First-principles data

At the EAM (force field) level, C16 Zr2Ni (-1.6% isotropic strain within the (001) plane) shows a total energy per atom referenced to zero strain of 4.459 meV per atom and a mean in-plane stress (negative in compression) of -2.573 GPa. According to SevenNet-0 (machine-learned potential), Pt7PdGeSi7 (No. 6) (uniaxial ε_[001] = +1.5%, ε⊥ = 0) has a total energy per atom referenced to zero strain of 2.418 meV per atom and an axial stress under uniaxial loading (tensile positive) of 3.272 GPa. According to PBEsol, ordered Ge0.5Si0.5O2 (No. 82) (-3% isotropic strain within the (001) plane) has a total energy per atom referenced to zero strain of 3.619 meV per atom and a mean in-plane stress (negative in compression) of -1.071 GPa. According to PET-OMat-S (machine-learned potential), HfCoNiSi2 (No. 119) ((001) in-plane biaxial strain of +2.4%, no out-of-plane cell relaxation) has a total energy per atom referenced to zero strain of 17.02 meV per atom and a mean in-plane stress (negative in compression) of 7.841 GPa.